Simulation summary

Crystal; Symmetry; Case; Method; Remark; Result
α-cristobalite SiO2(101) slab bearing 4.9 single silanols (≡Si-OH) per square nanometer of surface; -; band of the bend of OH bonded to Si (2 modes per cell) at the reacting site after the step O-H* + Si(nPr)Cl3 → O-Si(nPr)Cl2* + HCl, 1.6 nm² cell; PBEsol; "not checked against measurements; the product may have lower forms; less sure, as it couples to atoms that were held"; IR band intensity per simulation cell (electric field along the surface normal) 60 km/mol
amorphous 5:1:3 indium-gallium-zinc oxide; -; "O atom (bonded to 2 In and 2 Zn; 3.80 Å from the defect) at interstitial H (charge -1; as a hydroxyl; nearest metals Zn at 2.5 Å, Zn at 2.6 Å, Zn at 2.6 Å, In at 2.9 Å and In at 2.9 Å)"; r²SCAN; "not checked against measurements; a learned potential made the glass; metals trap two of the electrons, and in HSE06 such forms are almost never as stable as charge +1; includes a lasting rearrangement of the glass; without the cell's charged background, about 0.2 eV higher per unit of positive charge; with the core hole its sign may differ"; "O 1s binding energy shift without final-state effects, relative to the O average in the defect-free film 0.17 eV; initial-state O 1s core-level binding energy shift relative to the same atom in the defect-free structure -0.02 eV"
gas-phase dissociative ionization e⁻ + SiH3(OiPr) → SiH3 + OiPr⁺ (rearranged) + 2 e⁻; -; -; r2SCAN-D4//ωB97X-D3(BJ); not checked against measurements; thermodynamic threshold energy at 0 K 10.09 eV
β-Si3N4(0001) termination carrying 6.0 NH2 + 6.0 NH per nm²; -; "Cl atom (in C3H7Cl2Si; bonded to Si; one of 2 alike) of the adsorbed product of the step N-H* + Si(nPr)Cl3 → N-Si(nPr)Cl2* + HCl, coverage 0.67 per nm²"; HSE06 ΔSCF on r2SCAN+rVV10 geometries; "its lab check passed, but had no case like this; the product may have lower forms"; Cl 2p3/2 BE (vs. E_vac of the adsorbate-free surface, one-point calibration to experiment) 203.97 eV
the antiphase boundary on (1 0 0) with displacement vector 1/3[0 0 1] in C11b MoSi2; -; -; PBEsol + Landauer transport; "the same calculation in r2SCAN missed its lab check on pure metals' clean boundaries; sensitive to the cell, as the crystal has few channels"; "specific resistance 9.25 fΩ m²; ⟨R⟩, average electron reflection probability 51.8 %; specific Landauer conductance (per unit area) 0.05604 ×10¹⁵ S/m²"
Hf_Zr in free-standing monolayer 1T-ZrSe2; -; -; HSE06; not checked against measurements; formation energy when neutral (from hcp Hf and hcp Zr) 0.06 eV
hydroxylated m-ZrO2(-111) with 4.5 × 10¹⁴ bridging OH/cm²; -; "reaction [C6H6N]* + Hf(NMe2)4 → NMe2* + [C6H6N]Hf(NMe2)3* (Hf(NMe2)4 = tetrakis(dimethylamido)hafnium) at a full inhibitor layer of aniline (bound by aniline + OH* → C6H6N* + H2O; 2.3 per nm²), 1.33 nm² cell"; r2SCAN+rVV10; "not checked against measurements; in the adsorbed product the ligand only bridges to the surface"; reaction energy from the separated reactants to the adsorbed products -0.77 eV
OH-terminated amorphous HfO2 (6.7 OH nm⁻²); -; "reaction C3H9Si* + H2O → C3H10OSi + H* at a full inhibitor layer of (dimethylamino)trimethylsilane (bound by SiMe3(NMe2) + H* → SiC3H9* + C2H7N; 2.5 per nm²), 1.19 nm² cell, gas at 10 Pa"; transition-state theory on r2SCAN+rVV10; "this method missed its lab check on layers' densities and losses; a higher saddle may lie on the way; one patch of a glass that a learned potential made; with estimated vibrations"; "base-10 logarithm of the per-site net rate in s⁻¹ at 150 °C, assuming no competing reactions -8.9; base-10 logarithm of the per-site net rate in s⁻¹ at 250 °C, assuming no competing reactions -7.1; base-10 logarithm of the per-site net rate in s⁻¹ at 350 °C, assuming no competing reactions -5.9; base-10 logarithm of the per-site net rate in s⁻¹ at 450 °C, assuming no competing reactions -5.0"
non-polar orthorhombic (Pbcn) HfO2 with uncompensated vacancies on 1.56% of the O sites; -; stress-free, Hf32O63 cell; r2SCAN+rVV10; -; "ECN of Hf 5.8; mean bond length around Hf 2.080 Å; ECN of O 2.9; mean bond length around O 2.080 Å"
aqueous conversion of [CeO(H2O)6]²⁺ (pentagonal bipyramidal, singlet) to [CeO(H2O)7]²⁺ (dodecahedral, singlet); -; balanced by liquid water; ωB97M-V/SMD//B3LYP-D4 with no outer waters; not checked against measurements; standard Gibbs free energy change at 25 °C 1.4 kJ mol⁻¹
gas-phase ion-pair formation e⁻ + CoCp(CO)(N2) → CoCp(N2)⁻ + CO⁺ + e⁻; -; -; ωB97M-V//ωB97X-D3(BJ); "not checked against measurements; the double hybrid and the other functionals disagree; a ground state's spin is unsure; spin-contaminated"; thermodynamic threshold energy at 0 K 14.79 eV
rhombohedral GaInO4Zn; R3m; Li substitutional on Ga (Li_Ga); HSE06; -; "distance between Li and its nearest neighbor O in the -1 charge state 1.87 Å; lithium displacement from the lattice site in the -1 charge state 0.23 Å; distance between Li and its nearest neighbor O in the -2 charge state 1.99 Å; lithium displacement from the lattice site in the -2 charge state 0.01 Å"
electron-induced dipolar dissociation of gaseous HfCl4(OH2) into Cl⁻ and HfCl3(OH2)⁺; -; -; B2GP-PLYP-D3(BJ)//ωB97X-D3(BJ); not checked against measurements; thermodynamic threshold energy at 0 K 7.71 eV
gaseous Ni(PF3)4; -; name: tetrakis(trifluorophosphine)nickel; B2GP-PLYP-D3(BJ)//ωB97X-D3(BJ); "not checked against measurements; the double hybrid and the other functionals disagree"; "vertical ionization energy 11.21 eV; ionization energy (adiabatic) 10.23 eV"
Si(001)-(2×1)-H surface with SB steps (unrebonded); -; reaction Cl(g) + H* → HCl(g) (abstraction by a radical) at a surface Si atom at a step's edge, 4.73 nm² cell; rev-vdW-DF2//r2SCAN+rVV10; "not checked against measurements; an electron probably moves on adsorption; other bonds change too; the surface has already gained unpaired spins"; E_ads before reaction (negative = bound) -1.90 eV
aqueous SiF3-OSiH3 + HF reaction (Si–O cleavage, SiO2 cluster model); -; 3 further explicit waters, etchant at 1 mol/L, associative path; ωB97M-V/SMD//B3LYP-D4; this method missed its lab check; "free energy of activation ΔG_act (25 °C, max. rise from reactants or any prior minimum) 33.7 kJ mol⁻¹; log10 of the pseudo-first-order Eyring rate constant per bond in s⁻¹ at 25 °C and 1 mol/L etchant 6.9; log_10 of the second-order transition-state theory rate constant per bond in M⁻¹ s⁻¹ (25 °C, dilute limit) 6.9"